First-principles data

With ωB97M-V//r²SCAN+rVV10, we obtain for AlMe2Cl adsorbed on bare amorphous InGaZnO4 (coverage 0.86 per nm², intact) (remark: not checked against measurements; one small patch, and a learned potential made the glass; counts from the monomer, though the vapour can be largely dimers; at best metastable, as a reacted form is lower in r2SCAN+rVV10) an electronic adsorption energy ΔE_ads, exothermic negative of -3.05 eV.

Calculations on HfCl4 adsorbed on a full inhibitor layer of butyltrihydroxysilane (bound by Si(nBu)(OH)3 + NH2* → SiC4H11O3* + NH3; 3.4 per nm²), less one molecule per cell, on amorphous Si3N4 with surface densities of 4.3 NH2 and 4.3 NH per nm² (cell footprint 1.16 nm²) with transition-state theory on HSE06-D3(BJ)//r²SCAN+rVV10 (remark: not checked against measurements; one patch of a glass that a learned potential made; the reference layer relaxed to a lower form; the slab has a lower form; with estimated vibrations) yield an Arrhenius activation energy of molecular desorption at 250 °C of 1.89 eV, a log10 of the rate coefficient for molecular desorption in s⁻¹ at 150 °C of -3.7, a log10 of the rate coefficient for molecular desorption in s⁻¹ at 250 °C of 0.6 and a log10 of the rate coefficient for molecular desorption in s⁻¹ at 350 °C of 3.5.

With rev-vdW-DF2//r²SCAN+rVV10, we obtain for the reaction Ru(EtCp)2 → C14H17Ru* + H* (by C-H scission; Ru(EtCp)2 = bis(ethylcyclopentadienyl)ruthenium) at a full inhibitor layer of trimethoxy(propyl)silane (bound by Si(nPr)(OMe)3 → SiC6H15O3* + ½ H2; 1.9 per nm²) on clean Ru(0001) (cell footprint 1.57 nm²) (remark: not checked against measurements; an unconfirmed saddle) a saddle-point energy relative to the isolated reactants of 1.37 eV, an activation barrier relative to the adsorbed state of 2.12 eV and an increase in TS energy caused by the inhibitor, relative to the uninhibited surface, each at its best site of 3.21 eV.

With HSE06 on r²SCAN geometries, we obtain for an O atom (bonded to 4 In at 2.16 to 2.44 Å) in amorphous In2O3 (defect-free, quenched sample 3) (remark: such values missed their lab check; a learned potential made the glass) a ¹⁷O C_Q of 3.08 MHz.

Calculations on O on N's site next to a vacancy of Ga in wurtzite GaN [P63mc] (charge -2) with r2SCAN meta-GGA yield an average partial charge from Bader analysis of 2 gallium atoms 4.1 Å away from the defect center of 1.61 e.

Calculations on O-vacancy defect near the interface of an amorphous HfO2 film on amorphous InGaZnO4 (layer: amorphous InGaZnO4, distance from interface 1: 2.7 Å, bonded atoms: 1 Ga + 1 In + 1 Zn) with HSE06 hybrid DFT (remark: one site in one model; one charge is only metastable; the glass itself may hold the carrier; a lower structure may be missing; this method missed its lab check) yield an ε(+2/+1) − E_VBM, a-InGaZnO4 of 2.99 eV, a trap level (+2/+1) below EC of a-InGaZnO4 of -0.37 eV, an ε(+2/+1) − E_VBM, a-HfO2 of 2.74 eV, a trap level (+2/+1) below EC of a-HfO2 of 2.81 eV, an ε(+2/0) − E_VBM, a-InGaZnO4 of 2.72 eV and a trap level (+2/0) below EC of a-InGaZnO4 of -0.10 eV.

With DFT-LDA, we obtain for wurtzite Al0.83Sc0.17N with 8.33% La on the cation sublattice (zero stress, one Al36Sc8La4N48 SQS supercell, coherent switching path through the planar layered-hexagonal structure) (remark: not checked against measurements) a ferroelectric switching barrier of 161.0 meV per formula unit, an energy offset of the reversed-polarization state from the starting state, without dopant migration of 6.8 meV per formula unit and a spontaneous polarization Ps (half the switched charge along c) of 116.4 μC/cm².

With RPBE//r²SCAN+rVV10, we obtain for the etch step *WOF + *F → WOF2(g) (the W is an adatom, and takes F from the terrace) on W(110) with 8.0 F per nm² on its terrace (1.13 nm² cell) (remark: not checked against measurements; a higher saddle may lie on the way; other bonds change too; the product is barely a minimum; the saddle may be that of another motion) a reverse activation barrier relative to the adsorbed products of -0.03 eV.

Calculations on the reaction Rh(cod)Cp(g) + 13 HCOOH(g) → Rh(s) + 26 CO(g) + 43/2 H2(g) (cod: 1,5-cyclooctadiene) with ωB97M(2) with measured sublimation enthalpies (remark: the same calculation in ωB97M-V missed its lab check) yield a reaction enthalpy ΔH at T = 298 K of 19.74 eV.

With rev-vdW-DF2, we obtain for the dissociation of adsorbed H2 into 2 H adatoms on Mo(110) with CO preadsorbed at 7.1 nm⁻² (1.12 nm² of surface per periodic cell) a TS bond distance of the cleaving H–H bond of 1.09 Å, an imaginary frequency of the transition state (magnitude, rigid slab) of 863 cm-1, a Bader charge on the adsorbate in the transition state (net) of -0.29 e and a ZPE difference between transition state and initial state of -0.10 eV.

With r²SCAN ΔSCF on r²SCAN+rVV10 geometries, we obtain for a surface O atom (bonded to Si, and to Si of the adsorbate; 0.4 Å below the adsorbate-free surface's top heavy atom) beside the adsorbed product of the step O-H* + Si(nPr)Cl3 → O-SiCl3* + C3H8 on amorphous SiO2 with a surface OH density of 4.1 nm⁻² (adsorbate coverage of 0.69 per nm²) (remark: its lab check passed, but had no case like this; one small patch, and a learned potential made the glass; the surface is metastable, as it has a lower form; the product may have lower forms) an O 1s BE (vs. E_vac of the adsorbate-free surface, one-point calibration to experiment) of 538.54 eV, an O 1s chemical shift referenced to the substrate's own O 1s line of 0.34 eV, an initial-state contribution to the O 1s core-level shift relative to the substrate peak of 0.32 eV and a final-state relaxation term in BE(O 1s) − BE(substrate O 1s) of 0.02 eV.

With r²SCAN+rVV10, we obtain for a free-standing α-Al2O3(11-20) slab (corundum, R-3c) with 6 cation layers (planes indexed using lattice constants 4.8, 4.8, 13.0 Å, after adsorption of 1 NH3 on each face of the 36 Å² cell) (remark: the same calculation in HSE06 missed its lab check; sensitive to the arrangement of H; the k-mesh can miss a band edge) an ionization energy from the bulk VBM averaged over both surfaces of 6.70 eV.

With r2SCAN meta-GGA, we obtain for one excess Cu atom in hydrogenated a-SiCN at 39 at.% H (charge state q = -1, lowest-energy site per supercell, averaged over supercells) (remark: the glass is a bond-switching model) a Bader partial charge of copper of 0.26 e and a net spin magnetization of 0 μ_B.

Calculations on the recoil ejection of Cl from the surface of Si(100)-(2×1), with one H on each dimer atom, then modified (H replaced by Cl: 3.4 per nm²) (kick along the outward normal to the Cl atom, which has 1 Cl-Si bond to the surface and is outermost, 1.18 nm² cell at 0 K, one trajectory after a recoil of 5.028 eV) with r²SCAN molecular dynamics yield a Cl rise (t = 10.18 fs) of 0.51 Å, a Cl rise (t = 22.56 fs) of 1.04 Å, a Cl rise (t = 37.96 fs) of 1.56 Å, a Cl rise (t = 55.56 fs) of 2.02 Å and a Cl rise (t = 79.76 fs) of 2.51 Å.

Calculations on an O atom (bonded to 1 In and 3 Zn at 1.95 to 2.10 Å) in amorphous In-Ga-Zn-O (In:Ga:Zn = 1:3:2) (sample 1, generated by quenching, no defect introduced) with HSE06 on r²SCAN geometries (remark: such values missed their lab check; a learned potential made the glass) yield a ¹⁷O C_Q of 3.27 MHz.

Calculations on F atom elimination from C2F3 upon gas-phase electron capture to leave the C2F2⁻ anion (parent molecule: trifluorovinyl radical) with CCSD(T)//ωB97X-D3(BJ) (remark: not checked against measurements) yield a thermochemical threshold at 0 K of 2.50 eV.